DFT results

r2SCAN with HSE06 band edges run on CaF2 (Fm-3m), interstitial Mg (remark: a lower state may be missing; the guest may have taken a host atom's site; the carriers may be the host's own) finished: no-phonon line energy for hole trapping by the defect in charge state 0 = 7.92 eV, dFC (hole capture, initial charge state 0) = 1.81 eV, free-to-bound emission linewidth at 300 K (hole capture in charge state 0) = 0.78 eV
DD-RSH-CAM run on 4H-SiC (P63mc), Cr on Si's site, on the 2b site with 4 C neighbours at a mean 1.89 Å (remark: this method missed its lab check on levels) finished: no-phonon line energy for hole trapping by the defect in charge state -1 = 2.23 eV, dFC (hole capture, initial charge state -1) = 0.43 eV, mean phonon energy ħω for hole capture at q = -1 = 85 meV, lower-bound estimate of the Huang–Rhys parameter S for hole trapping in charge state -1 = 5.1, ΔEb (classical, nonradiative hole capture, q = -1) = 1.86 eV, peak emission energy Eem for hole capture at charge -1 (if radiative) = 1.80 eV
DD-RSH-CAM run on CuAu-ordered Ga0.5Al0.5As, Na incorporated on the Al sublattice, an ordered alloy (remark: may be too deep) finished: no-phonon line energy for electron trapping by the defect in charge state -1 = 1.27 eV, lattice relaxation energy for electron capture by the -1 charge state = 0.24 eV, average phonon energy for electron capture in charge state -1 = 25 meV, Huang–Rhys factor S (lower bound, electron capture, q = -1) = 9.4, classical CC-diagram barrier to nonradiative electron trapping by a defect of charge -1 = 1.13 eV, vertical emission energy for radiative electron capture by the -1 state = 1.03 eV
r2SCAN+rVV10 with HSE06 band edges run on hexagonal boron nitride, Se incorporated on the N sublattice (remark: this method missed its lab check on levels) finished: no-phonon line energy for hole trapping by the defect in charge state 0 = 3.77 eV, dFC (hole capture, initial charge state 0) = 0.61 eV, mean phonon energy ħω for hole capture at q = 0 = 98 meV, lower-bound estimate of the Huang–Rhys parameter S for hole trapping in charge state 0 = 6.2, ΔEb (classical, nonradiative hole capture, q = 0) = 4.09 eV, free-to-bound emission linewidth at 300 K (hole capture in charge state 0) = 0.59 eV
r2SCAN with HSE06 band edges + a polaron self-interaction correction run on ScAl7N8 (Cm), Zn on Al's site, an ordered alloy, on the 2a site with 4 N neighbours at a mean 1.91 Å (remark: this method missed its lab check on levels) finished: no-phonon line energy for electron trapping by the defect in charge state 0 = 4.03 eV, lattice relaxation energy for electron capture by the 0 charge state = 0.56 eV, average phonon energy for electron capture in charge state 0 = 75 meV, Huang–Rhys factor S (lower bound, electron capture, q = 0) = 7.4, classical CC-diagram barrier to nonradiative electron trapping by a defect of charge 0 = 5.37 eV, emission linewidth at 300 K for electron capture by the 0 charge state = 0.51 eV
HSE06 hybrid DFT run on diamond cubic silicon, C at an interstitial site (remark: a lower state may be missing; this method missed its lab check on levels) finished: no-phonon line energy for electron trapping by the defect in charge state +1 = 0.78 eV, lattice relaxation energy for electron capture by the +1 charge state = 0.15 eV, average phonon energy for electron capture in charge state +1 = 54 meV, Huang–Rhys factor S (lower bound, electron capture, q = +1) = 2.8, classical CC-diagram barrier to nonradiative electron trapping by a defect of charge +1 = 0.65 eV, vertical emission energy for radiative electron capture by the +1 state = 0.63 eV
DD-RSH-CAM run on wurtzite aluminum nitride (P63mc, no. 186), B at an interstitial site (remark: a lower state may be missing; a charge may not be stable; this method missed its lab check on levels) finished: no-phonon line energy for electron trapping by the defect in charge state +2 = 3.28 eV, lattice relaxation energy for electron capture by the +2 charge state = 1.42 eV, vertical emission energy for radiative electron capture by the +2 state = 1.86 eV, emission linewidth at 300 K for electron capture by the +2 charge state = 0.80 eV
r2SCAN with HSE06 band edges run on boron carbide (B4C) (Cm, no. 8), N incorporated on the C sublattice, on the 2a site with 4 B neighbours at a mean 1.56 Å (remark: this method missed its lab check on levels) finished: no-phonon line energy for hole trapping by the defect in charge state -1 = 2.45 eV, dFC (hole capture, initial charge state -1) = 0.66 eV, mean phonon energy ħω for hole capture at q = -1 = 75 meV, ΔEb (classical, nonradiative hole capture, q = -1) = 1.22 eV, free-to-bound emission linewidth at 300 K (hole capture in charge state -1) = 0.55 eV
DD-RSH-CAM run on cubic boron arsenide, Na incorporated on the B sublattice (remark: not converged with the cell's size) finished: no-phonon line energy for hole trapping by the defect in charge state -1 = 1.06 eV, dFC (hole capture, initial charge state -1) = 0.31 eV, mean phonon energy ħω for hole capture at q = -1 = 42 meV, ΔEb (classical, nonradiative hole capture, q = -1) = 0.46 eV, peak emission energy Eem for hole capture at charge -1 (if radiative) = 0.75 eV, free-to-bound emission linewidth at 300 K (hole capture in charge state -1) = 0.33 eV
r2SCAN with HSE06 band edges run on tetragonal PTO (P4mm, no. 99), Cu incorporated on the Pb sublattice (remark: this method missed its lab check on levels) finished: no-phonon line energy for hole trapping by the defect in charge state -1 = 2.15 eV, dFC (hole capture, initial charge state -1) = 1.02 eV, mean phonon energy ħω for hole capture at q = -1 = 58 meV, lower-bound estimate of the Huang–Rhys parameter S for hole trapping in charge state -1 = 17.7, ΔEb (classical, nonradiative hole capture, q = -1) = 0.31 eV, free-to-bound emission linewidth at 300 K (hole capture in charge state -1) = 0.64 eV
HSE06 hybrid DFT run on GeSi3 (P-4m2), Ca on Si's site, an ordered alloy, on the 2g site with 2 Si + 2 Ge neighbours at a mean 2.38 Å (remark: may be too deep; this method missed its lab check on levels) finished: no-phonon line energy for electron trapping by the defect in charge state 0 = 0.52 eV
HSE06 hybrid DFT run on carbon (C) (Fd-3m, no. 227), Mo at a substitutional site (remark: not converged with the cell's size) finished: no-phonon line energy for hole trapping by the defect in charge state -1 = 4.01 eV, dFC (hole capture, initial charge state -1) = 0.04 eV, peak emission energy Eem for hole capture at charge -1 (if radiative) = 3.97 eV, free-to-bound emission linewidth at 300 K (hole capture in charge state -1) = 0.11 eV
r2SCAN with HSE06 band edges run on ferroelectric LiTaO3 (R3c), interstitial As (remark: a lower state may be missing; an unsure finite-size correction) finished: no-phonon line energy for hole trapping by the defect in charge state +4 = 2.93 eV, dFC (hole capture, initial charge state +4) = 1.51 eV, free-to-bound emission linewidth at 300 K (hole capture in charge state +4) = 0.83 eV
HSE06 hybrid DFT run on cubic Sc2O3 (Ia-3), interstitial Mg (remark: a lower state may be missing; the carriers may be the host's own; this method missed its lab check on levels) finished: no-phonon line energy for hole trapping by the defect in charge state +1 = 4.85 eV, dFC (hole capture, initial charge state +1) = 1.04 eV, mean phonon energy ħω for hole capture at q = +1 = 63 meV, lower-bound estimate of the Huang–Rhys parameter S for hole trapping in charge state +1 = 16.5, ΔEb (classical, nonradiative hole capture, q = +1) = 3.46 eV, peak emission energy Eem for hole capture at charge +1 (if radiative) = 3.80 eV
DD-RSH-CAM run on ZB gallium arsenide, Au incorporated on the Ga sublattice (remark: may be too deep) finished: no-phonon line energy for hole trapping by the defect in charge state -2 = 0.85 eV, dFC (hole capture, initial charge state -2) = 0.13 eV, mean phonon energy ħω for hole capture at q = -2 = 24 meV, lower-bound estimate of the Huang–Rhys parameter S for hole trapping in charge state -2 = 5.5, ΔEb (classical, nonradiative hole capture, q = -2) = 0.95 eV, peak emission energy Eem for hole capture at charge -2 (if radiative) = 0.71 eV
HSE06 hybrid DFT run on alpha-gallium nitride, Fe at an interstitial site (remark: a lower state may be missing; this method missed its lab check on levels) finished: no-phonon line energy for hole trapping by the defect in charge state +1 = 1.78 eV, dFC (hole capture, initial charge state +1) = 0.61 eV, mean phonon energy ħω for hole capture at q = +1 = 70 meV, lower-bound estimate of the Huang–Rhys parameter S for hole trapping in charge state +1 = 8.6, ΔEb (classical, nonradiative hole capture, q = +1) = 0.57 eV, peak emission energy Eem for hole capture at charge +1 (if radiative) = 1.18 eV
r2SCAN with HSE06 band edges run on MgAl2O4 spinel (Fd-3m), Ge on Mg's site finished: no-phonon line energy for hole trapping by the defect in charge state 0 = 4.44 eV, dFC (hole capture, initial charge state 0) = 1.40 eV, mean phonon energy ħω for hole capture at q = 0 = 78 meV, lower-bound estimate of the Huang–Rhys parameter S for hole trapping in charge state 0 = 18.0, ΔEb (classical, nonradiative hole capture, q = 0) = 1.65 eV, free-to-bound emission linewidth at 300 K (hole capture in charge state 0) = 0.81 eV
HSE06 hybrid DFT run on hexagonal germania, Zn incorporated on the Ge sublattice finished: no-phonon line energy for electron trapping by the defect in charge state -1 = 2.85 eV, lattice relaxation energy for electron capture by the -1 charge state = 1.33 eV, average phonon energy for electron capture in charge state -1 = 62 meV, Huang–Rhys factor S (lower bound, electron capture, q = -1) = 21.6, classical CC-diagram barrier to nonradiative electron trapping by a defect of charge -1 = 0.44 eV, vertical emission energy for radiative electron capture by the -1 state = 1.53 eV
HSE06 hybrid DFT run on polar orthorhombic zirconium dioxide, C incorporated on the O sublattice, on the 4a site with 3 Zr + 1 O neighbours at a mean 2.23 Å finished: no-phonon line energy for hole trapping by the defect in charge state +2 = 2.91 eV, dFC (hole capture, initial charge state +2) = 1.44 eV, peak emission energy Eem for hole capture at charge +2 (if radiative) = 1.47 eV, free-to-bound emission linewidth at 300 K (hole capture in charge state +2) = 0.79 eV
DD-RSH-CAM run on sinoite (disilicon dinitride oxide), Zn at an interstitial site (remark: a lower state may be missing; this method missed its lab check on levels) finished: no-phonon line energy for electron trapping by the defect in charge state +2 = 4.16 eV, lattice relaxation energy for electron capture by the +2 charge state = 1.41 eV, average phonon energy for electron capture in charge state +2 = 65 meV, Huang–Rhys factor S (lower bound, electron capture, q = +2) = 21.5, classical CC-diagram barrier to nonradiative electron trapping by a defect of charge +2 = 1.34 eV, vertical emission energy for radiative electron capture by the +2 state = 2.75 eV
DD-RSH-CAM run on tetragonal BTO (P4mm, no. 99), Al at an interstitial site (remark: the perfect host is probably unstable at 0 K; a lower state may be missing; this method missed its lab check on levels) finished: no-phonon line energy for hole trapping by the defect in charge state +2 = 4.05 eV, dFC (hole capture, initial charge state +2) = 1.32 eV, mean phonon energy ħω for hole capture at q = +2 = 88 meV, lower-bound estimate of the Huang–Rhys parameter S for hole trapping in charge state +2 = 15.0, ΔEb (classical, nonradiative hole capture, q = +2) = 1.42 eV, peak emission energy Eem for hole capture at charge +2 (if radiative) = 2.73 eV
HSE06 hybrid DFT run on ordered In0.75Al0.25As (P-43m, no. 215), Cu incorporated on the Al sublattice, an ordered alloy (remark: may be too deep; this method missed its lab check on levels) finished: no-phonon line energy for hole trapping by the defect in charge state -2 = 0.64 eV, dFC (hole capture, initial charge state -2) = 0.12 eV, mean phonon energy ħω for hole capture at q = -2 = 17 meV, lower-bound estimate of the Huang–Rhys parameter S for hole trapping in charge state -2 = 6.9, ΔEb (classical, nonradiative hole capture, q = -2) = 0.59 eV, peak emission energy Eem for hole capture at charge -2 (if radiative) = 0.52 eV
HSE06 hybrid DFT run on 2H-molybdenum disulphide, Co at an interstitial site (remark: a lower state may be missing; this method missed its lab check on levels) finished: no-phonon line energy for hole trapping by the defect in charge state 0 = 1.08 eV, dFC (hole capture, initial charge state 0) = 0.10 eV, mean phonon energy ħω for hole capture at q = 0 = 37 meV, lower-bound estimate of the Huang–Rhys parameter S for hole trapping in charge state 0 = 2.8, ΔEb (classical, nonradiative hole capture, q = 0) = 2.30 eV, peak emission energy Eem for hole capture at charge 0 (if radiative) = 0.98 eV
HSE06 hybrid DFT run on B4 zinc oxide, Mn incorporated on the Zn sublattice (remark: this method missed its lab check on levels) finished: no-phonon line energy for electron trapping by the defect in charge state +1 = 1.43 eV, lattice relaxation energy for electron capture by the +1 charge state = 1.29 eV, average phonon energy for electron capture in charge state +1 = 71 meV, Huang–Rhys factor S (lower bound, electron capture, q = +1) = 18.3, classical CC-diagram barrier to nonradiative electron trapping by a defect of charge +1 = 0.00 eV